{"compound": "gas-phase dissociative ionization e⁻ + Si(NEt2) → Si⁺ + NEt2 + 2 e⁻", "method": "CCSD(T)//ωB97X-D3(BJ)", "remark": "not checked against measurements", "thermochemical threshold energy at 0 K [eV]": 12.02}
{"compound": "dipolar dissociation (DD) channel e⁻ + ReOF2 → F⁻ + [ReOF]⁺ + e⁻ (gas phase)", "method": "CCSD(T)//ωB97X-D3(BJ)", "remark": "not checked against measurements; some of this molecule's thresholds have a large triples correction", "thermochemical threshold energy at 0 K [eV]": 11.17}
{"compound": "the gas-phase dissociative electron attachment e⁻ + AlCl2(SMe) → AlCl2⁻ + SMe", "method": "PBE0-D3(BJ)//ωB97X-D3(BJ)", "remark": "not checked against measurements", "thermochemical threshold energy at 0 K [eV]": 1.42}
{"compound": "dissociative ionization of gaseous Co(CO)(NO)(N2) by electron impact to give Co(CO)(N2) + NO⁺ + 2 e⁻", "method": "ωB97M-V//ωB97X-D3(BJ)", "remark": "not checked against measurements; the double hybrid and the other functionals disagree; spin-contaminated", "thermochemical threshold energy at 0 K [eV]": 10.80}
{"compound": "dissociative electron ionisation of an isolated BH2(OH) molecule giving neutral BH(OH), H⁺ and 2 outgoing electrons", "method": "B2GP-PLYP-D3(BJ)//ωB97X-D3(BJ)", "remark": "not checked against measurements", "thermochemical threshold energy at 0 K [eV]": 17.93}
{"compound": "electron-impact cracking of WO2Cl gas to WOCl⁺ + O + 2e⁻", "method": "r²SCAN-D4//ωB97X-D3(BJ)", "remark": "not checked against measurements", "thermochemical threshold energy at 0 K [eV]": 15.80}
{"compound": "CoCl2⁻ + NH2⁺ ion-pair channel of gas-phase CoCl2(NH2) under electron impact", "method": "B2GP-PLYP-D3(BJ)//ωB97X-D3(BJ)", "remark": "not checked against measurements; an electronic state is unsure; spin-contaminated", "thermochemical threshold energy at 0 K [eV]": 9.40}
{"compound": "electron-attachment-induced cleavage of vapor-phase SeH(NCO) into neutral Se(NCO) and the atomic hydrogen anion", "method": "B2GP-PLYP-D3(BJ)//ωB97X-D3(BJ)", "remark": "not checked against measurements", "thermochemical threshold energy at 0 K [eV]": 2.39}
{"compound": "gas-phase dissociative ionization e⁻ + C6H5Cl → C6H4Cl⁺ (SMILES Clc1[c]cccc1) + H + 2 e⁻", "system": "parent molecule: chlorobenzene", "method": "CCSD(T)//ωB97X-D3(BJ)", "thermochemical threshold energy at 0 K [eV]": 13.56}
{"compound": "gas-phase dissociative electron attachment e⁻ + Nb(NtBu)(OH)3 → Nb(NtBu)(OH)2⁻ + OH", "method": "r²SCAN-D4//ωB97X-D3(BJ)", "remark": "not checked against measurements", "thermochemical threshold energy at 0 K [eV]": 4.42}
{"compound": "gas-phase dissociative electron attachment e⁻ + Rh(acac)(CO) → Rh(acac)⁻ + CO", "system": "acac: acetylacetonato", "method": "r²SCAN-D4//ωB97X-D3(BJ)", "remark": "not checked against measurements; a ground state's spin is unsure", "thermochemical threshold energy at 0 K [eV]": 1.95}
{"compound": "gas-phase dissociative electron attachment e⁻ + RhCp(CO)2 → Rh(CO)2 + Cp⁻", "method": "B2GP-PLYP-D3(BJ)//ωB97X-D3(BJ)", "remark": "not checked against measurements", "thermochemical threshold energy at 0 K [eV]": 2.26}
{"compound": "gas-phase dissociative ionization e⁻ + 1,3-C4H6 → CH2CHCCH2⁺ + H + 2 e⁻", "system": "parent molecule: 1,3-butadiene", "method": "PBE0-D3(BJ)//ωB97X-D3(BJ)", "thermochemical threshold energy at 0 K [eV]": 11.62}
{"compound": "gas-phase dissociative electron attachment e⁻ + RuCpEt(CO)2 → RuCp(CO)2 + C2H5⁻", "method": "ωB97M-V//ωB97X-D3(BJ)", "remark": "not checked against measurements", "thermochemical threshold energy at 0 K [eV]": 2.45}
{"compound": "gas-phase ion-pair formation e⁻ + W(OMe)2 → W(OMe)⁺ + OCH3⁻ + e⁻", "method": "r²SCAN-D4//ωB97X-D3(BJ)", "remark": "not checked against measurements; a ground state's spin is unsure", "thermochemical threshold energy at 0 K [eV]": 10.31}
{"compound": "gas-phase ion-pair formation e⁻ + SnMe2(OMe)2 → SnMe2(OMe)⁺ + OCH3⁻ + e⁻", "method": "B2GP-PLYP-D3(BJ)//ωB97X-D3(BJ)", "remark": "not checked against measurements", "thermochemical threshold energy at 0 K [eV]": 8.45}
{"compound": "gas-phase dissociative electron attachment e⁻ + AlH(SiMe3) → AlH + SiMe3⁻", "method": "ωB97M-V//ωB97X-D3(BJ)", "remark": "not checked against measurements", "thermochemical threshold energy at 0 K [eV]": 0.46}
{"compound": "electron-impact cracking of RuO2Br2 gas to RuO2Br⁺ + Br + 2e⁻", "method": "r²SCAN-D4//ωB97X-D3(BJ)", "remark": "not checked against measurements; a ground state's spin is unsure", "thermochemical threshold energy at 0 K [eV]": 12.12}
{"compound": "electron-impact cracking of CF2BrI gas to CFBrI⁺ + F + 2e⁻", "method": "ωB97M-V//ωB97X-D3(BJ)", "thermochemical threshold energy at 0 K [eV]": 12.62}
{"compound": "the gas-phase dissociative electron attachment e⁻ + SiPh(OMe) → SiPh⁻ + OCH3", "method": "B2GP-PLYP-D3(BJ)//ωB97X-D3(BJ)", "remark": "not checked against measurements", "thermochemical threshold energy at 0 K [eV]": 3.55}
{"compound": "the gas-phase dissociative ionization e⁻ + SiF3(OAc) → SiF2(OAc) + F⁺ + 2 e⁻", "method": "PBE0-D3(BJ)//ωB97X-D3(BJ)", "remark": "not checked against measurements", "thermochemical threshold energy at 0 K [eV]": 24.14}
{"compound": "gas-phase dissociative electron attachment e⁻ + RhCp(PF3) → Rh(PF3)⁻ + Cp", "method": "PBE0-D3(BJ)//ωB97X-D3(BJ)", "remark": "not checked against measurements; a ground state's spin is unsure", "thermochemical threshold energy at 0 K [eV]": 1.56}
{"compound": "electron-impact cracking of MgBr(OH) gas to Mg(OH)⁺ + Br + 2e⁻", "method": "ωB97M-V//ωB97X-D3(BJ)", "remark": "not checked against measurements", "thermochemical threshold energy at 0 K [eV]": 11.51}
{"compound": "the gas-phase dissociative electron attachment e⁻ + SiFCl3 → SiFCl2⁻ + Cl", "method": "B2GP-PLYP-D3(BJ)//ωB97X-D3(BJ)", "remark": "not checked against measurements", "thermochemical threshold energy at 0 K [eV]": 2.00}
{"compound": "dissociative attachment process e + WFCl → Cl + WF⁻ in the gas phase", "method": "ωB97M-V//ωB97X-D3(BJ)", "remark": "not checked against measurements; a ground state's spin is unsure", "thermochemical threshold energy at 0 K [eV]": 3.70}
{"compound": "gas-phase dissociative electron attachment e⁻ + Mo(tBu)Cl5 → MoCl5⁻ + tBu", "method": "PBE0-D3(BJ)//ωB97X-D3(BJ)", "remark": "not checked against measurements; the neutral has a lower form", "thermochemical threshold energy at 0 K [eV]": -4.02}
{"compound": "electron-impact cracking of Hf(O)H gas to HfO⁺ + H + 2e⁻", "method": "PBE0-D3(BJ)//ωB97X-D3(BJ)", "remark": "not checked against measurements", "thermochemical threshold energy at 0 K [eV]": 10.06}
{"compound": "electron-induced heterolysis C2H5I → CH2I⁺ + CH3⁻ in the gas phase", "system": "parent molecule: iodoethane", "method": "CCSD(T)//ωB97X-D3(BJ)", "remark": "not checked against measurements", "thermochemical threshold energy at 0 K [eV]": 11.97}
{"compound": "dissociative electron ionisation of an isolated ZnFBr molecule giving neutral ZnF, Br⁺ and 2 outgoing electrons", "method": "r²SCAN-D4//ωB97X-D3(BJ)", "remark": "not checked against measurements", "thermochemical threshold energy at 0 K [eV]": 15.66}
{"compound": "the gas-phase dissociative electron attachment e⁻ + RhOCl2 → RhOCl + Cl⁻", "method": "PBE0-D3(BJ)//ωB97X-D3(BJ)", "remark": "not checked against measurements", "thermochemical threshold energy at 0 K [eV]": -0.65}
{"compound": "electron-attachment-induced cleavage of vapor-phase TaCl5(PH3) into neutral TaCl4(PH3) and the atomic chlorine anion", "method": "B2GP-PLYP-D3(BJ)//ωB97X-D3(BJ)", "remark": "not checked against measurements", "thermochemical threshold energy at 0 K [eV]": 0.25}
{"compound": "dissociative electron ionisation of an isolated SnCl2Br2 molecule giving neutral SnClBr2, Cl⁺ and 2 outgoing electrons", "method": "CCSD(T)//ωB97X-D3(BJ)", "remark": "not checked against measurements", "thermochemical threshold energy at 0 K [eV]": 16.43}